r²SCAN (on a learned potential's structures, which DFT didn't relax again where its forces were small, with any size correction from that potential's own relaxations) run on matlockite-type SmOCl, ion: Cu, by: interstitial, directions: 1 finished: Cu interstitial migration barrier = 0.95 eV